Computed values

hybrid DFT (HSE06) gives PtCo5TaTi (space group No. 25) a density of states within about 0.2 eV of the Fermi level of 0.336 states/eV per atom, a shear modulus (Hill average) of 161.5 GPa, a Young's modulus (Hill average) of 402.3 GPa, a Poisson's ratio (Hill average) of 0.246, a longitudinal speed of sound in a polycrystal of 6.193 km/s and a transverse speed of sound in a polycrystal of 3.596 km/s.
DFT-PBEsol gives FeBaN3 (space group No. 26) a density of states within about 0.2 eV of the Fermi level of 0.289 states/eV per atom.
hybrid DFT (HSE06) predicts that Ba2NiCuAs2 (space group P-6m2) (on the lattice of Sr2NiCuAs2) has a density of states within about 0.2 eV of the Fermi level of 0.290 states/eV per atom.
DFT-PBEsol gives BiTe (space group Fm-3m) (+1.5% biaxial strain in the (001) plane, other dimensions held) a density of states within about 0.2 eV of the Fermi level of 0.788 states/eV per atom, a mean Fermi velocity of 11.66 10⁵ m/s, an energy relative to the unstrained cell of 6.137 meV/atom and a mean in-plane stress, positive in tension of 1.988 GPa.
DFT (r2SCAN) gives Zn4CuAg (space group No. 12) (biaxially strained by -1.5% in the (100) plane) a density of states within about 0.2 eV of the Fermi level of 0.203 states/eV per atom, an energy relative to the unstrained cell of 2.535 meV/atom and a mean in-plane stress, positive in tension of -1.614 GPa.
TM gives MoTa3C4 (space group No. 221) a density of states within about 0.2 eV of the Fermi level of 0.396 states/eV per atom.
optPBE-vdW gives RuNiCu5Al (space group Pmm2) (at 8 GPa) a density of states within about 0.2 eV of the Fermi level of 0.757 states/eV per atom.
TM predicts that AlRu2Ti3 (space group No. 123) has a density of states within about 0.2 eV of the Fermi level of 0.684 states/eV per atom.
DFT-PBEsol predicts that BiSc2Y2Se3 (space group No. 65) has a density of states within about 0.2 eV of the Fermi level of 0.476 states/eV per atom, a shear modulus (Hill average) of 39.24 GPa, a Young's modulus (Hill average) of 101.1 GPa, a Poisson's ratio (Hill average) of 0.288, a longitudinal speed of sound in a polycrystal of 4.538 km/s and a transverse speed of sound in a polycrystal of 2.477 km/s.
DFT-PBEsol predicts that Ag5Sc (space group No. 12) (biaxially strained by +2% in the (010) plane) has a density of states within about 0.2 eV of the Fermi level of 0.470 states/eV per atom and a mean in-plane stress, positive in tension of 1.006 GPa.
DFT (r2SCAN) gives gallium bismide (space group No. 10) a density of states within about 0.2 eV of the Fermi level of 0.464 states/eV per atom and a mean Fermi velocity of 10.19 10⁵ m/s.
vdW-DF2 predicts that Al2PtRu (space group No. 123) has a density of states within about 0.2 eV of the Fermi level of 0.215 states/eV per atom, a mean Fermi velocity of 6.469 10⁵ m/s, a shear modulus (Hill average) of 79.80 GPa, a Young's modulus (Hill average) of 206.9 GPa, an elastic constant C11 of 275.0 GPa and an elastic constant C12 of 112.0 GPa.
HSE12s+SOC predicts that ZrPtAl (space group P-62m) (-3% uniaxial strain along [1-100]) (remark: doubtful: the average over energy may be far from the value at the Fermi level itself, and can even change the other way) has a density of states within about 0.2 eV of the Fermi level of 0.531 states/eV per atom.
hybrid DFT (HSE06) gives Ti2Cu3 (space group P4/nmm) a density of states within about 0.2 eV of the Fermi level of 0.291 states/eV per atom, a spin polarisation near the Fermi level of -1.45 % and a largest spin moment on one atom of 0.474 μB.
DFT (LDA) gives TiMoSe2Te2 (space group P3m1) (+2.4% biaxial strain in the (0001) plane) (remark: doubtful: the average over energy may be far from the value at the Fermi level itself, and can even change the other way) a density of states within about 0.2 eV of the Fermi level of 0.369 states/eV per atom.
DFT-PBEsol predicts that MoCr6Nb (space group No. 123) has a density of states within about 0.2 eV of the Fermi level of 0.552 states/eV per atom.
DFT-PBEsol gives CuPtPd4Au2 (space group I4/mmm) a density of states within about 0.2 eV of the Fermi level of 0.978 states/eV per atom.
DFT-PBEsol gives CaMgPt4 (space group F-43m) (on the lattice of CaMgNi4) a density of states within about 0.2 eV of the Fermi level of 0.678 states/eV per atom.
DFT (r2SCAN) predicts that SnIn4Au2 (space group No. 107) (uniaxial [001] strain of -1.2%) has a density of states within about 0.2 eV of the Fermi level of 0.417 states/eV per atom, an energy relative to the unstrained cell of 0.538 meV/atom and a uniaxial stress, positive in tension of -0.519 GPa.
hybrid DFT (HSE06) predicts that TiScCaBaO6 (space group No. 216) (using the BaSrScTiO6 cell parameters) has a density of states within about 0.2 eV of the Fermi level of 0.446 states/eV per atom.
SCC-DFTB (tight binding) predicts that Ag (space group Fm-3m) (+0.75% biaxial strain in the (110) plane) has a density of states within about 0.2 eV of the Fermi level of 0.339 states/eV per atom, a mean Fermi velocity of 11.66 10⁵ m/s, an energy relative to the unstrained cell of 0.652 meV/atom and a mean in-plane stress, positive in tension of 0.811 GPa.
HLE17 predicts that L12 Co3Al (biaxially strained by -1.5% in the (001) plane) has a density of states within about 0.2 eV of the Fermi level of 0.607 states/eV per atom, a mean Fermi velocity of 3.074 10⁵ m/s, a spin polarisation near the Fermi level of -45.81 % and a largest spin moment on one atom of 1.465 μB.
DFT (r2SCAN) gives hcp elemental ruthenium (space group No. 194) a density of states within about 0.2 eV of the Fermi level of 0.786 states/eV per atom and a mean Fermi velocity of 6.679 10⁵ m/s.
DFT (LDA) gives TiAuAl (space group P63/mmc) a density of states within about 0.2 eV of the Fermi level of 0.945 states/eV per atom.